When gaseous Al(CH3N(CH3)NH)Cl2 is calculated with ωB97X-D3(BJ), the permanent electric dipole moment (μ) is 4.97 D.

When the reactant complex of the gas-phase reaction Ru(C2H5)Cp(CO) + Si(OH)3(Si(OH)3) → Ru(Si(OH)3)2(C2H5)Cp(CO) (singlet; second reactant: a molecular model of an oxygen vacancy, which is an Si-Si bond; surface modeled: silica) is calculated with ωB97M-V//ωB97X-D3(BJ) (remark: not checked against measurements), the enthalpy minus the summed enthalpies of the isolated reactants, all at 298 K is -43.8 kJ/mol.

When the reaction In(CO)* + CO(g) → In(CO)2* at a top In atom (originally bonded to 6 F) on InF3 surface with (01-12) orientation (1.17 nm² slab cell) is calculated with r2SCAN+rVV10 (remark: not checked against measurements; a state may be metastable), the energy change on ligand uptake is 0.83 eV.

We ran transition-state theory on CCSD(T)//PBE0-D3(BJ) on the gas-phase reaction PdCp(allyl) + H2O → PdCp(OH) + propene (remark: not checked against measurements; the saddle lies below the separated products; a ground state's spin is unsure; the products need a change of spin; the barrier from the reactants' complex may be much higher) and found that its base-10 logarithm of the per-molecule reaction rate in s⁻¹ at 200 °C and p(co-reactant) = 100 Pa is -10.5, its base-10 logarithm of the per-molecule reaction rate in s⁻¹ at 300 °C and p(co-reactant) = 100 Pa is -8.3 and its base-10 logarithm of the per-molecule reaction rate in s⁻¹ at 400 °C and p(co-reactant) = 100 Pa is -6.7.

When a Ga atom (bonded to 4 O at 1.85 to 1.90 Å) in amorphous indium gallium zinc oxide with an atomic ratio of In:Ga:Zn = 5:1:6 (quenched sample no. 4, free of defects) is calculated with r²SCAN (remark: such values missed their lab check; a learned potential made the glass), the C_Q(⁷¹Ga) is 15.9 MHz and the EFG asymmetry parameter η is 0.13.

When an O atom (bonded to 3 Ga at 1.84 to 2.06 Å) in low-density amorphous InGaZnO4 (5.53 g/cm³) (quenched sample no. 5, free of defects) is calculated with r2SCAN with semicore states (remark: such values missed their lab check; a learned potential made the glass), the ¹⁷O quadrupole coupling C_Q (eQV_zz/h) is 4.79 MHz.

When Re on the Hf site (ReHf) in monoclinic hafnium(IV) oxide (space group P21/c, monoclinic) (ground-state configuration in each charge state) is calculated with DD-r2SCAN (remark: not checked against measurements), the relaxation volume in charge state 0 is 0.1 Å3.

We ran LAK on r2SCAN geometries on interstitial H (charge 0; as H on metal; nearest metals Zn at 1.7 Å, In at 2.5 Å, In at 2.7 Å, Zn at 2.9 Å and In at 3.1 Å) in amorphous indium gallium zinc oxide with an atomic ratio of In:Ga:Zn = 4:1:1 (remark: not checked against measurements; a learned potential made the glass; the structure isn't a minimum in HSE06; this form is never the stable one in HSE06) and found that its standard deviation of the full EPR spectrum due to In, Ga and H hyperfine splittings is 21.5 mT, its standard deviation of the full EPR spectrum due to In, Ga and H hyperfine splittings excluding the largest-contributing nucleus is 14.2 mT and its spin participation ratio (as a fraction of a cell of about 170 atoms) is 0.030.

We ran rev-vdW-DF2//r2SCAN+rVV10 on the reaction MoCl5 → MoCl4* + Cl* at a full inhibitor layer of acetic acid (bound by AcOH → C2H3O2* + ½ H2; 7.4 per nm²), less one molecule per cell, on W(110) (clean surface) (in-plane cell area 1.48 nm²) (remark: not checked against measurements; a product has no bond to the surface, and might desorb; the inhibitors move aside, over an unknown barrier) and found that its reaction energy from the separated reactants to the adsorbed products is -1.33 eV.

We ran r2SCAN+rVV10 on polar orthorhombic (Pca21) HfO2 with Gd on 3.12% of the cation sites and F on 1.56% of the anion sites (stress-free, one quasi-random Hf31GdO63F cell) and found that its cell volume per cation is 33.36 Å3 and its mean anion polar displacement (fluorite reference) is 0.285 Å.

When polar orthorhombic (Pca21) Hf0.5Zr0.5O2 with Sr on 3.12% of the cation sites and compensating vacancies on 1.56% of the O sites ((001) film at -2% biaxial strain, one quasi-random Zr16Hf15SrO63 cell) is calculated with r2SCAN+rVV10, the average Born effective charge of Sr is 2.67 e, the average Born effective charge of Hf is 5.23 e, the average Born effective charge of Zr is 5.30 e and the average Born effective charge of O is -2.63 e.

When Au on Si's site next to interstitial F in diamond cubic Si (space group Fd-3m) (charge +1, spin 1/2, about Cs symmetry, nucleus: Si with 4 Si at 2.34 to 2.35 Å, 3.72 Å from the atom with the most spin) is calculated with r2SCAN on HSE06 geometries, the spin density integrated over the atom's Voronoi cell is 0.053 electrons.

We ran HSE06 on r2SCAN+rVV10 geometries on Y–Gd co-doped polar o-phase HfO2 (Pca2_1) with Y on 3.12% and Gd on 3.12% of cation sites, compensated by vacancies on 1.56% of O sites (stress-free, single Hf30YGdO63 special quasirandom structure, collective polarization reversal through the Pbcm intermediate with oxygen crossing the cation planes) (remark: 4f levels left out) and found that its theoretical bandgap (at the transition state) is 4.8 eV.

When a Mo atom (bonded to 6 F, and to 2 Si of the surface) of intact adsorbed MoF6 on pristine (001) facet of C54-type TiSi2 (θ = 0.64 nm⁻²) is calculated with RPBE ΔSCF on r2SCAN+rVV10 geometries (remark: its lab check passed, but had no case like this; the thin slab distorts; the surface is metastable, as it has a lower form; partly dissociated, with a bond stretched by over 18%; its calibration, in a metal, may not carry over; at best metastable, as a reacted form is lower; a bond of the surface opens; less sure for a transition metal in a compound), the Mo 3d5/2 binding energy (referenced to the Fermi level, calibrated to one measured line) is 229.09 eV.

We ran dielectric-dependent range-separated hybrid r2SCAN on Sb on Ga's site in free-standing monolayer GaSe and found that its favored charge state with the Fermi energy at the gap centre is 0.00 e, its highest stable charge state is 2 e and its minimum stable charge state is -2 e.

We ran rev-vdW-DF2 on the reaction 1/2 AlH3(N(CH3)3)(g) + 1/2 [IrCl3]2(g) → Ir(s) + 1/2 AlCl3(g) + 1/2 N(CH3)3(g) + 3/2 HCl(g) (remark: this method missed its lab check, putting depositions too far uphill) and found that its ZPE-uncorrected reaction energy (electronic energies only) is -3.40 eV, its free energy change of the reaction at 200 °C, 1 bar of each gas is -4.38 eV, its free energy change of the reaction at 300 °C, 1 bar of each gas is -4.58 eV and its free energy change of the reaction at 400 °C, 1 bar of each gas is -4.77 eV.

When the bond-breaking attack of water aided by F⁻ on the Si–Si bond of the Si model cluster Si(SiH3)2(OH)-SiH3 in aqueous solution (3 additional explicit water molecules, 1 M etchant, direct pathway without adduct formation) is calculated with LC-ωPBE-D3(BJ)/SMD//B3LYP-D4 (remark: this method missed its lab check; the change with temperature is unreliable), the log10 of the reaction rate per bond in 1/s from the Eyring equation at 80 °C with 1 M etchant is -3.8.

We ran optB88-vdW//rev-vdW-DF2 on molybdenum(II) iodide (MoI2) (space group Cmce, orthorhombic) (remark: not checked against measurements) and found that its ΔH_f(298 K) from Mo(s) and I2(g, 1 bar), harmonic approximation is -0.660 eV per atom.

When the reaction O-[C4H12NSi]* + Ti(NMe2)4 → O-Ti(NMe2)3* + [C4H12NSi]NMe2 (Ti(NMe2)4 = tetrakis(dimethylamido)titanium) at a full inhibitor layer of bis(dimethylamino)dimethylsilane (bound by SiMe2(NMe2)2 + H* → SiC4H12N* + C2H7N; 2.1 per nm²) on amorphous SiO2 with 4.1 OH per 100 Å² of surface (in-plane cell area 1.45 nm²) is calculated with r2SCAN+rVV10 (remark: an unconfirmed saddle; one patch of a glass that a learned potential made; the slab has a lower form), the q_B(reacting O, TS) from Bader charge analysis is -1.68 e, the q_B(reacting Si, TS) from Bader charge analysis is 3.04 e, the q_B(reacting Ti, TS) from Bader charge analysis is 2.06 e and the q_B(reacting N, TS) from Bader charge analysis is -1.22 e.

We ran HSE06-D3(BJ)//r2SCAN+rVV10 on the reaction H* + Br* → HBr(g) (recombinative desorption) at the two atoms of one dimer (Si-H and Ge-Br) on otherwise clean silicon (001)-(2×1) surface (in-plane supercell area 2.36 nm²) (remark: not checked against measurements) and found that its ΔE_rxn (separated products) is 2.49 eV.

We ran r²SCAN on W diffusion via vacancies in molybdenum (Mo) (space group Im-3m, cubic) (on the Mo sublattice, in a pair with one Mo vacancy) (remark: this method missed its lab check on differences between solutes) and found that its E_a for diffusion, equilibrium c_v is 4.75 eV and its activation energy for diffusion with a frozen-in vacancy concentration is 1.64 eV.

We ran a collision-limit estimate on CCSD(T)//PBE0-D3(BJ) on the gas-phase reaction ZnH(OEt) → ZnH + OEt (remark: not checked against measurements) and found that its log10 of the upper limit to the high-pressure-limit rate constant (s⁻¹) at 200 °C is -24.7, its log10 of the upper limit to the high-pressure-limit rate constant (s⁻¹) at 300 °C is -17.2 and its log10 of the upper limit to the high-pressure-limit rate constant (s⁻¹) at 400 °C is -12.0.

When a T-phase (P42/nmc) Hf0.5Zr0.5O2 (101) film with 2 layers of metal ions and vacuum on both sides (hkl for a 3.6 × 3.6 × 5.2 Å cell, Hf/Zr planes alternating, 4 × (O → 2 F) per face per 45 Å²) is calculated with r2SCAN+rVV10 (remark: not checked against measurements; the film left that phase as it relaxed, and what it became depends on the search; the phase may yet survive in DFT), the cation interlayer distance d_1,2, counted from the surface and averaged over the two sides of the slab is 3.368 Å.

We ran r2SCAN+rVV10 on rescaled rev-vdW-DF2 geometries on Ru substituting for one Si atom at a depth of 4.9 Å in Ni/Si-terminated NiSi(111) (shortest axis b, longest axis c) (remark: the same calculation in rev-vdW-DF2 missed its lab check on pure metals) and found that its reaction energy ΔE for host + Ru(s) → Ru-substituted host + Si(s) is 2.55 eV.